At the MS-B86bl level, Sn2Rh (space group I4/mcm) shows an E_form of -0.46 eV atom⁻¹.